Crystal	Symmetry	Theory	ΔH$_{f}$ [eV per atom]
Ag$_{2}$Pt$_{3}$O$_{8}$	C2/m	r2SCAN meta-GGA	-0.45